Calculated properties

Compound; Functional; Enthalpy change of the reaction at 298 K [eV]
reaction 5 MoCl5(g) + 3/2 Si2Cl6(g) + 17 H2(g) → Mo5Si3(s) + 34 HCl(g); CCSD(T) with measured sublimation enthalpies and rev-vdW-DF2's formation energy of the solid; -2.05